DFT results

With LDA, we obtain for WNbC2 in Pmm2, orthorhombic a density of states N(E) averaged over approximately E_F ± 0.2 eV of 0.615 states/eV per atom and a mean magnitude of the group velocity on the Fermi surface of 3.711 10⁵ m/s.
With RPA@r²SCAN, we obtain for VPdNi in P-6m2, hexagonal a ΔE_f of -0.1 eV per atom.